{"formula": "MgCd", "sg": "Amm2", "xc": "r2SCAN", "remark": "doubtful: the cell and its end members may not have kept one structure", "ΔH_mix from the P63/mmc end members Cd and Mg [meV per atom]": -81.71}